First-principles data

| compound | symmetry | case | method | remark | result | lab value |
|---|---|---|---|---|---|---|
| Mg2V3O9 | Cc | - | r²SCAN+U | - | modulus of rigidity 34 GPa; tensile modulus 88 GPa | - |
| Y4CoGa12 | Im-3m | Si in an interstitial position | r2SCAN | - | ΔV on adding one Si atom 22.4 Å^3; change in total magnetic moment of the cell on adding one Si atom 0.00 μ_B | - |
| CuNi9O10 | P-1 | (10-3) surface | r2SCAN | - | surface energy γ 1.05 J/m2 | - |
| Cu7Ge | P-6m2 | (0001) surface | r2SCAN | on the Cu side of (0001), next to Cu | energy barrier for dissociating gaseous H2 on the surface (r²SCAN) 0.44 eV; H2 dissociation TS energy (r2SCAN) 0.44 eV; r2SCAN dissociative adsorption energy of H2 (adjacent fragments) -0.33 eV | - |
| Fe2B | I4/mcm | - | PBEsol | - | modulus of rigidity 161 GPa; tensile modulus 395 GPa | Young's modulus 300 GPa |
| MgIn2S4 | P4122 | - | r²SCAN+rVV10 | - | modulus of rigidity 29 GPa; tensile modulus 76 GPa | - |
| K4UO5 | P-1 | neutral O vacancy defect, O-rich limit | r2SCAN | - | E_form 4.79 eV | - |
| CaMg7Hg8O16 | C2/m | - | r²SCANh | - | density ρ 7.85 g/cm^3; ΔE vs. competing phases 17 meV/atom | - |
| Cu3InO6 | R-3 | (11-20) surface | r2SCAN | - | surface energy γ 0.47 J/m2 | - |
| CdZn3Te4 | P-43m | (210) surface | r²SCAN+rVV10 | - | surface energy γ 0.51 J/m2 | - |
| orthorhombic YFeO3 | Pnma | element: O | r²SCAN+U | - | O vacancy formation energy E_vac at the surface 2.74 eV | - |
| LuAuO2 | R-3m | (01-12) surface | r2SCAN | - | cation-site H2O adsorption energy -1.05 eV; cation-site NH3 adsorption energy -1.09 eV; H2O adsorption energy minus NH3 adsorption energy on a metal/metalloid cation 0.04 eV | - |
| Pt8Al | I4/mmm | - | r2SCAN | - | modulus of rigidity 76 GPa; tensile modulus 209 GPa | - |
| TaPt | P4/mmm | (101) surface | r2SCAN | - | surface energy γ 2.34 J/m2 | - |
| TlNbTeO6 | Ima2 | - | r2SCAN | - | bulk elastic modulus 107 GPa | - |
| In2Te2S | Imm2 | - | r²SCAN+rVV10 | - | mean atomic volume 32.7 Å^3/atom | - |
| LaAuTe2 | Pbcm | - | r2SCAN | - | mean atomic volume 29.9 Å^3/atom | - |
| Ca3La2Pb3 | P63/mcm | - | r2SCAN | - | mean atomic volume 35.1 Å^3/atom | - |
| SnGe3 | P-4m2 | - | r²SCAN+rVV10 | - | particle elongation (Gibbs–Wulff construction) 1; Wulff shape flatness 1.09; area fraction of the dominant facet family in the Wulff shape 30 %; weighted surface energy γ̄ (Wulff shape) 1.015 J/m2; 5 nm particle formation energy 0.247 eV/atom; sphericity of the equilibrium crystal shape 0.97 | - |
| Ba6La2Al4O15 | Cc | - | r2SCAN | - | calculated energy band gap 4.40 eV | - |
| TlCu23Ta8Se32 | P-42m | - | r²SCANh | - | calculated energy band gap 1.25 eV | - |
| Hf3Al2N | P4132 | neutral N vacancy defect, N-rich limit | r2SCAN | - | E_form 4.15 eV | - |
| PbCd2Cl6 | P-31m | - | HSE06 | - | calculated minimum direct band gap 4.56 eV | - |
| FeNi15Sb4 | P4/mmm | - | r2SCAN | - | bulk elastic modulus 185 GPa | - |
| rhombohedral Bi | R-3m | - | r²SCAN+D4 | - | density ρ 9.66 g/cm^3; N(E_F) 0.079 per eV per atom | density 9.8 g/cm³ (native bismuth) |
| ThHf2N4 | Cmcm | (131) surface | r2SCAN | - | surface energy γ 1.54 J/m2 | - |
| In2BiSe | P-3m1 | (11-23) surface | r²SCAN+rVV10 | - | surface energy γ 0.47 J/m2 | - |
| ordered Mg0.2Zn0.8Te | P3m1 | - | HSE06 | - | calculated minimum direct band gap 2.29 eV; calculated fundamental gap including spin–orbit effects 1.98 eV | - |
| spinel Ni2GeO4 | - | - | r²SCANh | - | mean atomic volume 9.9 Å^3/atom | - |
| Co2P2O7 | P21/c | - | r²SCAN+U+rVV10 | - | largest site-resolved magnetic moment 2.62 μ_B; magnetization 0.00 T; energy advantage of parallel spin alignment over the best alternative arrangement -3 meV per magnetic atom | - |
| TlMoF4 | C2/c | - | r²SCAN+U | - | magnetic moment 0.00 μB/atom | - |
| Bi3Ru3O11 | Pn-3 | (111) surface | r2SCAN | - | H2 adsorption energy ΔE_ads in the molecular state from r2SCAN -0.27 eV | - |